DFT results

With harmonic transition-state theory on rev-vdW-DF2, we obtain for the reaction Ir(C2H4)2(Cp)* → Ir(C2H4)(Cp)* + C2H4* on Ir(211) precovered with 7.7 O per nm² (A = 1.82 nm²) (remark: this method missed its lab check on clean surfaces' barriers; may be too fast, as any rise to the separated fragments isn't counted) a lg(k_fwd/s⁻¹) at 200 °C of 4.1, a lg(k_fwd/s⁻¹) at 300 °C of 5.7, a lg(k_fwd/s⁻¹) at 400 °C of 6.9 and a log10 γ (reaction probability per gas-phase collision with the surface, no blocking by the layer, 300 °C) of 0.0.
Calculations on a Cl atom (bonded to Hf; Cl-Hf 2.30 Å) of intact adsorbed HfCl4 on bare Si(111), with adatoms and rest atoms (2×2) (coverage 0.65 per nm²) with HSE06 ΔSCF on r2SCAN+rVV10 geometries (remark: its lab check passed, but had no case like this; the real surface's full reconstruction is left out; partly dissociated, with a bond stretched by over 18%; at best metastable, as a reacted form is lower) yield a BE(Cl 2p3/2) relative to E_vac of the surface prior to adsorption (single-line experimental calibration) of 204.12 eV.
Calculations on nitrogen replacing oxygen neighboring titanium replacing magnesium in magnesium oxide (charge +2, spin 1/2, about C2v symmetry, nucleus: Ti with 5 O at 1.98 to 2.01 Å and 1 N at 2.00 Å, part of the defect, 2.0 Å from the atom with the most spin) with PBEsol on HSE06 geometries (remark: transition-metal guests' couplings missed their lab check) yield a ⁴⁷Ti isotropic hyperfine coupling constant of 3.53 MHz and an axial component of the ⁴⁷Ti hyperfine tensor, (A∥ − a_iso)/2 of -0.21 MHz.
With RPBE, we obtain for migration of ruthenium in the plane of the coincidence interface between Rh(111) and the Ti-terminated (111) face of TiN (lattices matched 16:13 by surface cells, in-plane rotation 13.9°, TiN lattice strained to fit by -0.4% and -0.4%) (remark: the same calculation in r2SCAN missed its lab check; an idealized interface) an energy of Ru in the substitutional position above its ground-state configuration there of 0.00 eV.
Calculations on SiO2(101)-supported Co_6 (α-cristobalite phase, 2.4 –OSiMe3 and 2.4 –OH per nm² of surface) (minimum-energy configuration found, non-reacted with the surface) with rev-vdW-DF2 (remark: the same calculation in r2SCAN+rVV10 missed its lab check; may include a change of the surface itself; an atom lies within the surface; includes the cost of raising sunken adatoms to the surface; a lower flat form between the capping groups may have been missed; rests on an intact structure that is metastable against reacting with the surface; the flat form may be barely stable, or a saddle; the flat form isn't level) yield an E_b/n relative to isolated adatoms (positive = attractive) of 2.35 eV and an energy required to detach a single atom from the cluster onto the bare surface as an isolated adatom of 3.49 eV.
With PBE0-D3(BJ)/SMD//B3LYP-D4 with no outer waters, we obtain for the aqueous conversion of [La(HO2)2(OH)(H2O)3] (roughly dodecahedral, singlet, ligand bound by 2 O and 2 OH, protonated at coordinated O ×2) to [La(HO2)2(OH)(H2O)4] (dodecahedral, singlet, ligand bound by 2 O and 1 OH, protonated at O and coordinated O) (balanced by liquid water; ligand, in any protonation state: peroxide) (remark: not checked against measurements) a standard Gibbs energy change (ΔG°, 25 °C) of 20.5 kJ mol⁻¹.
Calculations on Al on Hf's site next to W on Hf's site in HfZrO4 [Pc] (polar orthorhombic phase, Hf and Zr in alternate (001) planes, charge 0, spin 1/2, about C1 symmetry, nucleus: W with 7 O at 1.89 to 2.29 Å, part of the defect and with the most spin) with DD-PBE0 on HSE06 geometries yield a site spin magnetisation (Voronoi-cell integration) of 0.745 electrons.
With HSE06 on r2SCAN geometries, we obtain for an O atom (of a hydroxyl; neighbours Ga at 1.86 Å (which has 4 O), In at 2.11 Å (6 O); H at 1.023 Å; 1.02 Å from the defect) at interstitial H (charge +1; as a hydroxyl; nearest metals Ga at 2.3 Å, In at 2.6 Å, In at 2.7 Å, In at 2.9 Å and In at 2.9 Å) in amorphous InGaZnO_x (In/Ga/Zn molar ratio 2/3/1) (remark: such values missed their lab check; a learned potential made the glass) a C_Q(¹⁷O) of 6.21 MHz and a η (EFG) of 0.17.